sinoite (disilicon dinitride oxide), F dopant on an O site (F<sub>O</sub>), total spin moment of 1 μB in the 0 charge state and 0 μB in the -1 charge state, with a metastable structure in the 0 charge state / DD-r2SCAN (remark: one charge is never the lowest (negative U); it has rearranged away from the named sites; one vibration describes it poorly; such values missed their lab check) / S (q = 0, from the q = -1 geometry): 95 / 1D effective phonon energy ħΩ, charge 0, 0/-1 CCD: 23 meV / S (q = -1, from the q = 0 geometry): 79 / 1D effective phonon energy ħΩ, charge -1, 0/-1 CCD: 40 meV / luminescence band width at 0 K for capture of a hole by the defect with charge -1: 0.61 eV
Sr-doped polar orthorhombic Hf<sub>0.5</sub>Zr<sub>0.5</sub>O<sub>2</sub> (Pca2₁) with Sr on 3.12% of cation sites and charge-compensating vacancies on 1.56% of O sites, ε = +1% (biaxial), (001) film, Zr<sub>16</sub>Hf<sub>15</sub>SrO<sub>63</sub> SQS supercell, uniform P reversal along the tetragonal-mediated path / r2SCAN+rVV10 / volume per cation at the transition state: 34.31 Å3 / calculated VBM–CBM gap (at the transition state): 4.24 eV
3C-silicon carbide [No. 216], Ag dopant on a Si site (Ag<sub>Si</sub>), spin magnetic moments of 2 and 3 μB in charge states +1 and 0, respectively / DFT-HSE06 / total mass-weighted distortion ΔQ (+1/0): 0.57 amu^½ Å / largest shift in atomic position between the relaxed +1 and 0 charge states: 0.03 Å
(101)-oriented α-cristobalite SiO<sub>2</sub> with surface concentrations of 2.4 × 10¹⁴ OSi(CH3)3/cm² and 2.4 × 10¹⁴ OH/cm², C atom (in a molecule with no bond to the surface; bonded to 2 O and C) of intact adsorbed EtCOOH, adsorbate coverage of 0.61 per nm² / r2SCAN ΔSCF on r2SCAN+rVV10 geometries (remark: not checked against measurements; one of several forms of this termination; at best metastable, as a reacted form is lower; less sure, as electrons probably drifted into a level that the hole pulls down) / C 1s chemical shift relative to C bonded to 2 O and C in gas-phase EtCOOH: -1.01 eV / final-state (screening) part of the C 1s shift (relative to C bonded to 2 O and C in gaseous EtCOOH): -1.12 eV
TiN [Fm-3m], open step along [11-2] on the N-ended (111) surface, unreconstructed, one layer high, from the vicinal (7 11 9) surface with terraces 13.4 Å wide, lowest-energy edge termination in PBEsol at midway chemical potentials, whose least coordinated atom is N with 3 neighbours, with 1 fewer N atom per period than the crystal and its terraces would have / RPBE on rescaled PBEsol geometries (remark: the same calculation in r2SCAN+rVV10 missed its lab check; a single point with large forces left, so relaxing it would change the energy; the unreconstructed terrace may be unstable against steps) / step formation energy per period at chemical potentials midway between the elemental limits: -1698 meV / ledge energy per unit length at the centre of the chemical potential window set by the pure elements: -323.8 meV/Å / formation energy per step period at the chemical potential of elemental titanium: -3232 meV / formation energy per step period at the chemical potential of elemental nitrogen: -163 meV
gaseous In(NH2)(NHtBu)2, name: amidobis(tert-butylamido)indium / binary-encounter-Bethe (BEB) theory on G0W0 levels//ωB97X-D3(BJ) (remark: not checked against measurements) / electron-impact TICS at 70 eV: 36.4 Å² / electron-impact TICS at 100 eV: 35.5 Å² / electron-impact TICS at 200 eV: 28.3 Å² / electron-impact TICS at 500 eV: 16.8 Å² / electron-impact TICS at 1000 eV: 10.2 Å²
Ta [Im-3m], Sn on Ta's site at the 1/2⟨111⟩ 71° mixed dislocation, Burgers vector 1/2⟨111⟩, line along ⟨111⟩, glide plane (110), one defect per 8.5 Å of line / DFT-PBEsol (remark: the same calculation in r2SCAN missed its lab check) / defect–dislocation binding energy, positive for attraction: 0.12 eV
amorphous HfO<sub>2</sub> film on amorphous In<sub>2</sub>O<sub>3</sub>, Al on In's site with added H (charge +1; 1.0 Å into the amorphous HfO2 from the interface; nearest its centre are Al at 1.6 Å, H at 1.6 Å and O at 1.6 Å) in a stack / PBEsol on HSE06 geometries (remark: atoms' shifts narrowly missed their lab check; one small model of the interface) / defect-induced Hf 4f core-level binding-energy shift without final-state effects, for an individual atom 3.9 Å from the defect centre: 0.33 eV / defect-induced In 3d core-level binding-energy shift without final-state effects, for an individual atom 3.9 Å from the defect centre: 0.18 eV / defect-induced O 1s core-level binding-energy shift without final-state effects, for an individual atom 4.0 Å from the defect centre: 0.09 eV / defect-induced Hf 4f core-level binding-energy shift without final-state effects, for an individual atom 4.1 Å from the defect centre: 0.10 eV / defect-induced In 3d core-level binding-energy shift without final-state effects, for an individual atom 4.1 Å from the defect centre: 0.17 eV
the reaction Ni(tmeda)Cl2* + Al(CH3)3* → Ni(tmeda)Cl* + Al(CH3)3Cl* on Al-terminated Ni2Al3(10-11), tmeda: tetramethylethylenediamine / RPBE//rev-vdW-DF2 (remark: only an estimate, as no saddle converged) / activation energy E<sub>a</sub> (reference: reactants adsorbed separately): 0.56 eV
the gas-phase protolysis WBr5 + H2O2 → W(OOH)Br4 + HBr / transition-state theory with Eckart tunneling on r2SCAN-D4//ωB97X-D3(BJ) (remark: the same calculation in ωB97M-V missed its lab check on rates; strong spin-orbit coupling is left out) / log10 of the high-pressure-limit rate constant (cm³ molecule⁻¹ s⁻¹) at 100 °C: -14.8 / log10 of the high-pressure-limit rate constant (cm³ molecule⁻¹ s⁻¹) at 200 °C: -14.8 / log10 of the high-pressure-limit rate constant (cm³ molecule⁻¹ s⁻¹) at 300 °C: -14.7 / log10 of the high-pressure-limit rate constant (cm³ molecule⁻¹ s⁻¹) at 400 °C: -14.6
bimolecular gas-phase addition step HF + MoO<sub>2</sub>Br<sub>2</sub> → MoO(OH)Br<sub>2</sub>F / r2SCAN-D4//ωB97X-D3(BJ) (remark: not checked against measurements) / enthalpic barrier at 298 K from infinitely separated reactants along the singlet reaction path: 37.9 kJ/mol
F-43m InAs host with yttrium incorporated at 3.12% of the indium lattice positions (5.6×10²⁰ cm⁻³), neutral dopants in a periodic supercell, lattice constants fixed at the undoped r2SCAN+rVV10 values, without SOC / TASK on r2SCAN geometries (remark: not checked against measurements) / center of the conduction-band Y d level relative to the valence band edge: 2.78 eV / Y d-band minimum in the conduction band (relative to E<sub>V</sub>): 2.63 eV / high-energy edge of the yttrium d level in the conduction band, measured from the top of the valence band: 2.97 eV / electron occupancy of the resonant Y d level in the CB: 0.0 % / proportion of the yttrium d level in the conduction band residing on yttrium: 34 %
amorphous In-Ga-Zn-O (In:Ga:Zn = 1:1:2), Zn atom (bonded to 4 O; 2.40 Å from the defect) at interstitial H (charge -1; as a hydroxyl; nearest metals Zn at 2.4 Å, Zn at 2.5 Å, Zn at 2.5 Å, Ga at 2.5 Å and Zn at 2.9 Å) / DFT-r2SCAN (remark: not checked against measurements; a learned potential made the glass; it may ionize in a larger cell; metals trap two of the electrons, and in HSE06 such forms are almost never as stable as charge +1; without the cell's charged background, about 0.2 eV higher per unit of positive charge; with the core hole its sign may differ) / initial-state contribution to the Zn 1s binding energy shift from the average over Zn atoms in the defect-free film: 0.22 eV / Zn 1s BE shift (initial state only, same atom, defective minus pristine): 0.20 eV
hydroxylated hexagonal La2O3(0001), with 10.0 OH per nm², reaction OH* + H2O2 → OOH* + H2O (surface group's replacement), 1.20 nm² cell / rev-vdW-DF2//r2SCAN+rVV10 (remark: not checked against measurements) / E<sub>ads</sub> before reaction (negative = bound): -1.17 eV / reaction energy from separated reactants to separated products, best site found: -0.59 eV
BN [F-43m], Be on B's site next to C on N's site, charge -1, C3v symmetry, atom: the defect's Be, with 3 N and 1 C as neighbours / DFT-r2SCAN / ω<sub>E</sub> (stiffest axis, all other atoms clamped): 846 cm-1 / single-atom vibrational frequency along the axis of intermediate stiffness with all other atoms frozen: 837 cm-1 / Einstein wavenumber along the softest principal axis (all other atoms fixed): 698 cm-1
monoclinic HfO2 [P21/c], Ca on Hf's site next to N on O's site, charge -2, spin 1/2, on the O site with 4 Hf at a mean 2.20 Å, about C1 symmetry, nucleus: O with 4 Hf at 2.11 to 2.30 Å, 2.6 Å from the atom with the most spin / DFT-HSE06 (remark: the sign means little, as η is near 1) / ¹⁷O quadrupole coupling constant: -0.76 MHz / EFG asymmetry (V<sub>xx</sub> − V<sub>yy</sub>)/V<sub>zz</sub>: 0.94
alpha-gallium(III) nitride, defect pair of a P dopant on a N site and a Ca dopant on a Ga site (P<sub>N</sub>–Ca<sub>Ga</sub>), in the q = +1 charge state / DFT-r2SCAN (remark: such values missed their lab check) / initial-state N 1s BE shift vs. pristine bulk (one atom, 3.8 Å from defect center): 0.20 eV / initial-state N 1s BE shift vs. pristine bulk (one atom, 5.6 Å from defect center): 0.72 eV / initial-state N 1s BE shift vs. pristine bulk (one atom, 5.7 Å from defect center): 0.69 eV
Zn(C<sub>2</sub>H<sub>5</sub>)(a) + PtF<sub>6</sub>(a) → Zn(C<sub>2</sub>H<sub>5</sub>)F(a) + PtF<sub>5</sub>(a) on a Pt(111) surface / optB88-vdW//rev-vdW-DF2 (remark: this method puts whole depositions too far uphill) / ΔE<sub>rxn</sub> (species adsorbed separately): -0.61 eV
the reaction Ru(cymene)(chd)* → Ru(cymene)* + chd* on Ru(10-11), chd: 1,3-cyclohexadiene, cymene: p-cymene / RPBE//rev-vdW-DF2 (remark: the path may rise further; only an estimate, as no saddle converged; the reactant is unbound in this method, so this means little) / reaction barrier measured from the adsorbed reactant: 1.08 eV
GeO<sub>2</sub> (amorphous), reaction Ge-O + NH3 → Ge-NH2 + H-O of one molecule with one Ge-O bond, attack on Ge bonded to 4 O, cleaving one typical 1.77 Å bond to O that bridges 2 Ge at 113° / r2SCAN+rVV10 (remark: barely checked against measurements; a learned potential made the glass; other bonds change too; probably about 0.2 eV too low, to judge by coupled cluster on molecules; the attacked bond doesn't fully break) / TS energy (relative to the isolated molecule and bare glass): 0.88 eV
vapor-phase conversion of MoBr<sub>4</sub> to Mo(N(CH<sub>3</sub>)<sub>2</sub>)Br<sub>3</sub> by protonolysis with HN(CH<sub>3</sub>)<sub>2</sub> (byproduct HBr) / ωB97X-D3(BJ) / new Mo–N bond length in the first product: 1.85 Å / Mayer's bond order for the new molybdenum-nitrogen bond in the first-listed product: 1.22 / Mo Hirshfeld charge (first product): 0.53 e / r_H–Br (new bond in product 2): 1.42 Å / MBO of the newly formed H–Br bond in product 2: 0.99
bilayer GaS (parallel, AbbA BccB → AbbA CaaC sliding), out-of-plane pressure of 2 GPa, stacking labeled bottom to top, anions in uppercase / r2SCAN+rVV10 (remark: not checked against measurements) / shear domain wall energy (Frenkel-Kontorova model): 1.044 eV/nm / tensile-type domain boundary energy (Frenkel-Kontorova): 1.688 eV/nm / tensile domain wall width (Frenkel-Kontorova model): 5.08 nm
Ag substituting for Ir at the Σ5 (310)[001] symmetric tilt grain boundary in IrAl with the CsCl structure, area per solute atom of 0.85 nm² / DFT-r2SCAN (remark: not checked against measurements) / Rice-Wang change in work of separation per solute atom, solute left in its as-cleaved position (negative if embrittling): -0.90 eV / ΔW<sub>sep</sub> (solute at its as-cleaved surface site): -0.17 J m-2 / E<sub>seg</sub>^FS (substitutional in bulk IrAl → as-cleaved surface site, negative = bound): -1.77 eV
amorphous indium gallium oxide with an atomic In:Ga ratio of 3:1, 12 O atoms (those within 4 Å of the defect) at an O vacancy (charge 0; the missing O was bonded to 2 In and 2 Ga; nearest metals Ga at 1.7 Å, In at 2.3 Å, Ga at 2.4 Å, In at 2.5 Å and Ga at 3.5 Å) / DFT-r2SCAN (remark: not checked against measurements; a learned potential made the glass; the structure isn't a minimum in HSE06; it may ionize in a larger cell) / average O 1s XPS binding-energy shift (initial-state approximation, referenced to the same atoms without the defect): 0.19 eV